DFT results

Within r2SCAN+rVV10, AlCl3 on α-cristobalite SiO2(101) with 4.9 NH2/nm² (coverage 0.61 per nm², intact) (remark: the surface is metastable, as it has a lower form) is found to have a minimum Al-N distance between adsorbate Al and surface N of 1.94 Å and a maximum change in Al–Cl bond length upon adsorption of 0.070 Å.

wurtzite AlN co-doped with Zn (8.33% of cation sites) and Zr (8.33% of cation sites) (0 GPa, Al$_{40}$Zn$_4$Zr$_4$N$_{48}$ quasirandom supercell, single configuration) was studied in r2SCAN+rVV10, where its cell volume per cation equals 21.74 Å3, its c-to-a ratio equals 1.584 and its average internal parameter u equals 0.3852.

gaseous SF4Cl (name: chlorotetrafluorosulfur) was studied in ωB97M-V//ωB97X-D3(BJ) (remark: not checked against measurements), where its ionization energy without geometry relaxation equals 10.85 eV, its EA_vert equals 3.09 eV and its negative-ion vertical detachment energy equals 4.92 eV.

The reaction [C4H10O3P]* + Ru(tmm)(CO)3 → [C4H10O3P]Ru(tmm)(CO)2* + CO (Ru(tmm)(CO)3 = tricarbonyl(trimethylenemethane)ruthenium) at a full inhibitor layer of butylphosphonic acid (bound by BuPO3H2 + OH* → PC4H10O3* + H2O; 5.4 per nm²) on amorphous Al$_2$O$_3$ with 7.2 OH/nm² (1.11 nm² supercell, gas pressure 10 Pa) was studied in transition-state theory on rev-vdW-DF2//r2SCAN+rVV10 (remark: not checked against measurements; from a constrained structure, not a true saddle; one patch of a glass that a learned potential made; the reference layer relaxed to a lower form; the slab has a lower form; with estimated vibrations), where its Arrhenius activation energy of the surface reaction starting from the adsorbed state at 250 °C equals 3.91 eV, its log10 of the rate constant from the adsorbed state in s⁻¹ at 250 °C equals -25.7 and its log10 of the reactive sticking probability at 250 °C equals -39.6.

Within HSE06 on r2SCAN geometries, the intrinsic I$_2$ fault on the (0001) plane in aluminum nitride (AlN) (No. 186) (ε$_{zz}$ = +3% (z ∥ plane normal), enthalpy at the corresponding fixed σ$_{zz}$, repeat distance 51 Å) (remark: not checked against measurements) is found to have a calculated bandgap narrowing of 0.345 eV, a ΔE$_{VBM}$ (E$_{VBM}$ minus that of the perfect crystal) of 0.121 eV, a CBM shift relative to the perfect crystal of -0.224 eV and a calculated band gap of the perfect crystal of 5.416 eV.

AlB2-type VB$_2$ (crystal structure from r2SCAN) was studied in HSE06 + Boltzmann transport with a constant mean free path (remark: not checked against measurements), where its [ρ(B) − ρ(0)]/ρ(0) (orbital, B ⊥ J, mean of three axes, Bλ = 100 T nm) equals 0.38 %, its [ρ(B) − ρ(0)]/ρ(0) (orbital, B ⊥ J, mean of three axes, Bλ = 1000 T nm) equals 18 %, its longitudinal orbital MR ratio [ρ(B) − ρ(0)]/ρ(0) at Bℓ = 100 T nm, three-axis mean equals 0.16 % and its longitudinal orbital MR ratio [ρ(B) − ρ(0)]/ρ(0) at Bℓ = 1000 T nm, three-axis mean equals 7.9 %.

Within ωB97X-D3(BJ), gaseous tBuCOOH⁺ (doublet, cation of: pivalic acid) is found to have a zero-point vibrational energy of 3.919 eV.

Within ωB97X-D3(BJ), gaseous WF4⁻ (doublet, anion of: tungsten tetrafluoride) is found to have a Hirshfeld charge q(W) of 0.20 e, a partial charge per F atom (Hirshfeld) of -0.30 e, an unpaired spin population on tungsten from Hirshfeld analysis of 0.85 and a Hirshfeld spin population per F atom of 0.04.

Within r2SCAN, an O atom (of a hydroxyl; neighbours Ga at 1.88 Å (which has 3 O), In at 2.21 Å (6 O); H at 0.964 Å; 0.96 Å from the defect) at an O vacancy holding two H (charge +2; as one H on metal and a hydroxyl; the missing O was bonded to 1 In, 1 Ga and 1 Zn; nearest metals Ga at 1.8 Å, In at 2.1 Å, Zn at 2.6 Å, Ga at 3.1 Å and Zn at 3.8 Å) in low-density non-crystalline InGaZnO$_4$ (mass density 4.75 g/cm³) (remark: such values missed their lab check; a learned potential made the glass; the sign means little, as η is near 1) is found to have a NQCC C_Q for ¹⁷O of 7.45 MHz and an electric-field-gradient (EFG) asymmetry η of 0.92.

N on O's site in amorphous In-Ga-Zn oxide (In:Ga:Zn = 5:1:3) (charge 0, with N bonded to Zn at 1.87 Å, In at 2.07 Å, In at 2.10 Å) was studied in r2SCAN (remark: a learned potential made the glass), where its Bader effective charge of that N equals -1.11 e.

Within PBEsol, Ru self-diffusion along the coincidence interface of Ru(0001) with Si-terminated 3C-SiC(111) (matched at 4:3 surface cells, rotated by 30°, SiC strained by 1.4% and 1.4%) (remark: the same calculation in r2SCAN missed its lab check; an idealized interface) is found to have an activation energy Q for diffusion parallel to [2$\bar{1}$$\bar{1}$0], incl. any defect formation of 3.71 eV, an activation energy Q for diffusion parallel to [01$\bar{1}$0], incl. any defect formation of 3.71 eV and a change in diffusion activation energy from bulk to boundary (direction of lowest activation energy) of -1.85 eV.

free-standing 2H-WS$_2$ monolayer with an C interstitial inside the layer was studied in HSE06 (remark: the same atoms are lower as another defect; such sites, shapes and spins missed their lab check), where its total spin moment, charge state +2 equals 0.0 μ_B, its C–S bond length to the nearest neighbor (q = +2) equals 1.59 Å, its net Bader charge of C in the +2 charge state equals -1.24 e, its total spin moment, charge state +1 equals 1 μ_B, its C–W bond length to the nearest neighbor (q = +1) equals 1.97 Å and its net Bader charge of C in the +1 charge state equals -0.75 e.

an adlayer of PhMe on Mo(110) (1.12 nm² cell) was studied in RPBE//rev-vdW-DF2 (remark: not checked against measurements), where its E$_{ads}$ per adsorbate at 0.9 nm⁻² (average, negative = bound) equals -0.81 eV, its E$_{ads}$ per adsorbate at 1.8 nm⁻² (average, negative = bound) equals -0.64 eV and its E$_{ads}$ per adsorbate at 2.7 nm⁻² (average, negative = bound) equals 0.09 eV.

Within r2SCAN, an O atom (bonded to 1 Ga and 3 Zn; to 1 Ga and 2 Zn without the defect; 3.17 Å from the defect) at an O vacancy holding one H (charge -1; as H on metal; the missing O was bonded to 2 Ga and 2 Zn; nearest metals Ga at 1.8 Å, Zn at 2.6 Å, Zn at 2.8 Å, Zn at 3.3 Å and Zn at 3.4 Å) in amorphous Ga-Zn oxide (Ga:Zn = 1:2) (remark: such values missed their lab check; a learned potential made the glass; metals trap two of the electrons, and in HSE06 such forms are almost never as stable as charge +1; includes a lasting rearrangement of the glass) is found to have a NQCC C_Q for ¹⁷O of 3.14 MHz and an electric-field-gradient (EFG) asymmetry η of 0.76.

Within HSE06 on r2SCAN geometries, Si_C antisite at the Si core of the Lomer edge dislocation in C1 Si1 (No. 216) (Burgers vector 1/2⟨110⟩, line along ⟨110⟩, glide plane (001), core structure: 5/7 ring, one defect per 12.3 Å of line) (remark: not checked against measurements; the crystal between the cell's cores is strongly sheared) is found to have a stable q (core site, E$_F$ − E$_V$ = E$_g$/2) of 0.00 e, a thermodynamically stable defect charge state in bulk, midgap Fermi level of 0.00 e, a +1/0 charge-state transition energy at the dislocation core, referenced to the bulk valence band edge of 0.68 eV and a charge transition level ε(+1/0) in the bulk, relative to the VBM of 0.32 eV.

atomic F adsorbed on Cu(111) was studied in detailed balance with unit sticking on optB88-vdW//rev-vdW-DF2 (remark: the same calculation in rev-vdW-DF2 missed its lab check on binding energies), where its desorption rate constant at 200 °C, log10(k/s⁻¹) equals -28.2, its desorption rate constant at 300 °C, log10(k/s⁻¹) equals -20.7 and its desorption rate constant at 400 °C, log10(k/s⁻¹) equals -15.5.

the fragmentation of adsorbed TiF$_4$ into adsorbed TiF$_3$ and one fluorine adatom on the Si-terminated (111) face of C54 TiSi$_2$ precovered with titanium at an areal density of 17.6 atoms/nm² (slab area 1.36 × 10⁻¹⁴ cm² per cell) was studied in RPBE//rev-vdW-DF2 (remark: the saddle has no imaginary mode on a rigid slab), where its E$_{TS}$ relative to the gas-phase reactant equals -3.26 eV.

Within LDA, h-BN-like GaN with 41.7% Lu substitution on the cation sublattice, layers constrained to be planar (0 GPa, Ga$_{28}$Lu$_{20}$N$_{48}$ quasirandom supercell, single configuration) (remark: not checked against measurements) is found to have an energy above the wurtzite phase of 163.6 meV per formula unit.

Within transition-state theory on HSE06-D3(BJ)//r2SCAN+rVV10 with a ωB97M-V cluster correction, the etch step (*Ge)3GeH + H2(g) → (*Ge)2GeH2 + *GeH (H2 breaking the Ge-Ge back bond) on hydrogen-terminated germanium (111) with one Ge-H bond per top-layer atom (simulation box with 1.25 nm² in-plane area) (remark: r2SCAN+rVV10 missed its lab check on barriers) is found to have a log10 of the reaction rate per free site in s⁻¹ from the gas phase at 1 Torr and 25 °C of -44.6, a log10 of the reaction rate per free site in s⁻¹ from the gas phase at 1 Torr and 250 °C of -23.4 and a log10 of the reaction rate per free site in s⁻¹ from the gas phase at 1 Torr and 600 °C of -12.2.

the dissociation of Ru(acac)3* into Ru(acac)2* and acac* on Ru(0001) with 7.5 preadsorbed H atoms per nm² (1.59 nm² cell, acac: acetylacetonate) was studied in r2SCAN+rVV10//rev-vdW-DF2 (remark: the same calculation in rev-vdW-DF2 missed its lab check on clean surfaces' barriers; DFT didn't follow the whole path), where its energy barrier for the surface reaction from the adsorbed initial state equals 0.30 eV.

A K interstitial defect in wurtzite GaN (No. 186) was studied in r2SCAN with HSE06 band edges + a hydrogenic model with r2SCAN's band mass (remark: a lower state may be missing; the host's gap may be too narrow), where its (0/+1) level relative to the valence band maximum equals 3.19 eV and its (0/+1) level's depth below the conduction band minimum equals 0.03 eV.

B trapped at a vacancy of Ta in TaN (P-6m2) (B next to 2 N) was studied in r2SCAN (remark: not checked against measurements), where its interstitial B–vacancy binding energy without zero-point correction (positive = attractive) equals 4.09 eV and its vacancy trapping energy of interstitial boron with zero-point correction (positive when trapping is favorable) equals 4.09 eV.

Fe incorporated on the Si sublattice in sinoite (Si$_2$N$_2$O) (charge 0, spin 2, about C1 symmetry, nucleus: Si with 1 O at 1.62 Å and 3 N at 1.72 to 1.73 Å, 3.14 Å from the atom with the most spin) was studied in r2SCAN on HSE06 geometries (remark: the isotropic part lacks core polarization), where its isotropic hyperfine constant a(²⁹Si) equals -4.04 MHz and its axial spin-dipolar term b of the ²⁹Si A-tensor (A∥ = a$_{iso}$ + 2b) equals -0.65 MHz.

Interstitial H next to interstitial H in MgO (Fm-3m) (charge +1, spin 1/2, about D2h symmetry, nucleus: O with 6 Mg at 2.07 to 2.16 Å, 3.07 Å from the atom with the most spin, mean of 4 alike) was studied in r2SCAN on HSE06 geometries (remark: this charge is never the stable one; in a test radical the isotropic part was over 25% off the all-electron value), where its isotropic hyperfine parameter a for ¹⁷O equals -13.3 MHz and its anisotropic ¹⁷O hyperfine coupling constant b (A∥ = a + 2b) equals -2.55 MHz.